Cs3InBr6 (space group Fm-3m) | DFT (PBEsol) | average volume per atom 42.5 A^3/atom
V3Cr3Ge2 (space group R32), -1.6% biaxial strain in the (0001) plane | DFT (PBEsol) | average volume per atom 12.0 A^3/atom